DFT results

Q: What does HSE06-D3(BJ)//r2SCAN+rVV10 with a ωB97M-V cluster correction give for the reaction Ge-O-H* + SiH(NMe2)3 → Ge-O-SiH(NMe2)2* + HNMe2 (next cycle's ligand exchange; following O-H* + GeCl4 → O-GeCl3* + HCl and then O-GeCl3* + H2O → O-GeCl2(OH)* + HCl and then O-GeCl2(OH)* + H2O → O-GeCl(OH)2* + HCl and then O-GeCl(OH)2* + H2O → O-Ge(OH)3* + HCl; the grafted Ge is bonded to one O of the surface) on low-cristobalite SiO2(101) carrying 4.9 single (Q³) SiOH groups per 100 Å² (A_cell = 1.63 nm²) (remark: not checked against measurements)?
A: The adsorption energy before reaction (negative if bound) is -1.21 eV, the reaction energy (from the separated reactants to the separated products) is -1.09 eV, the reaction energy (from the separated reactants to the adsorbed products, before desorption) is -1.61 eV and the desorption energy of the gaseous product is 0.52 eV.

Q: What does HSE06-D3(BJ)//r2SCAN+rVV10 give for the reaction H2S → SH* + H* (dissociative adsorption) on bare Ge(100) showing the p(2×2) buckled-dimer structure (in-plane supercell area 1.28 nm²) (remark: not checked against measurements)?
A: The adsorption energy before reaction (negative if bound) is -0.84 eV, the reaction energy (from the separated reactants to the product) is -1.52 eV and the reaction energy (from the separated reactants to the product, at the best site found) is -1.74 eV.